gas-phase dissociative ionization e⁻ + SeCl(NHMe) → SeCl⁺ + NHMe + 2 e⁻ by CCSD(T)//ωB97X-D3(BJ) (remark: not checked against measurements) -> thermochemical threshold energy at 0 K 11.85 eV
the gas-phase ion-pair formation e⁻ + HfCl4(CO) → HfCl4⁻ + CO⁺ + e⁻ by PBE0-D3(BJ)//ωB97X-D3(BJ) (remark: not checked against measurements) -> thermochemical threshold energy at 0 K 13.13 eV
gas-phase dissociative electron attachment e⁻ + SiF3(OPh) → SiF3⁻ + OPh by B2GP-PLYP-D3(BJ)//ωB97X-D3(BJ) (remark: not checked against measurements; spin-contaminated) -> thermochemical threshold energy at 0 K 2.41 eV
gas-phase dissociative electron attachment e⁻ + ScH(OMe)2 → ScH(OMe) + OCH3⁻ by ωB97M-V//ωB97X-D3(BJ) (remark: not checked against measurements) -> thermochemical threshold energy at 0 K 3.54 eV
gas-phase dissociative electron attachment e⁻ + InMe2(NH2) → InMe2 + NH2⁻ by CCSD(T)//ωB97X-D3(BJ) (remark: not checked against measurements) -> thermochemical threshold energy at 0 K 2.59 eV
electron-induced cleavage of a free GeCl(NH2) molecule into neutral GeCl, the NH2⁺ fragment ion and 2 outgoing electrons by B2GP-PLYP-D3(BJ)//ωB97X-D3(BJ) (remark: not checked against measurements) -> thermochemical threshold energy at 0 K 14.84 eV
the gas-phase ion-pair formation e⁻ + AsPhCl2 → AsPhCl⁺ + Cl⁻ + e⁻ by PBE0-D3(BJ)//ωB97X-D3(BJ) (remark: not checked against measurements) -> thermochemical threshold energy at 0 K 7.18 eV
Se(CF3)⁻ + CF3 channel of dissociative attachment to Se(CF3)2 in the gas phase by B2GP-PLYP-D3(BJ)//ωB97X-D3(BJ) (remark: not checked against measurements) -> thermochemical threshold energy at 0 K -0.32 eV
gas-phase ion-pair formation e⁻ + Te(SiMe3) → Te⁻ + SiMe3⁺ + e⁻ by PBE0-D3(BJ)//ωB97X-D3(BJ) (remark: not checked against measurements) -> thermochemical threshold energy at 0 K 7.25 eV
gas-phase ion-pair dissociation e⁻ + C2HF → C2F⁺ + H⁻ + e⁻, parent molecule: fluoroacetylene by B2GP-PLYP-D3(BJ)//ωB97X-D3(BJ) (remark: not checked against measurements) -> thermochemical threshold energy at 0 K 16.43 eV
F atom elimination from RuF2(CO)4 upon gas-phase electron capture to leave the RuF(CO)4⁻ anion by r2SCAN-D4//ωB97X-D3(BJ) (remark: not checked against measurements) -> thermochemical threshold energy at 0 K 1.19 eV
gas-phase dissociative electron attachment e⁻ + GeCl3(dmae) → GeCl2(dmae)⁻ (rearranged) + Cl, dmae: 2-dimethylaminoethoxo by r2SCAN-D4//ωB97X-D3(BJ) (remark: not checked against measurements) -> thermochemical threshold energy at 0 K 0.57 eV
Br-atom loss on electron ionization of gaseous RuBr2(CO)3 (products: RuBr(CO)3⁺ + Br + 2 e⁻) by B2GP-PLYP-D3(BJ)//ωB97X-D3(BJ) (remark: not checked against measurements) -> thermochemical threshold energy at 0 K 10.57 eV
gas-phase EI fragmentation pathway CCl2I2 + e⁻ → CClI2 + Cl⁺ + 2e⁻ by CCSD(T)//ωB97X-D3(BJ) -> thermochemical threshold energy at 0 K 15.71 eV
Cl atom elimination from BeCl2 upon gas-phase electron capture to leave the BeCl⁻ anion by CCSD(T)//ωB97X-D3(BJ) (remark: not checked against measurements) -> thermochemical threshold energy at 0 K 4.35 eV
H atom elimination from GeHBr2 upon gas-phase electron capture to leave the GeBr2⁻ anion by PBE0-D3(BJ)//ωB97X-D3(BJ) (remark: not checked against measurements) -> thermochemical threshold energy at 0 K -0.30 eV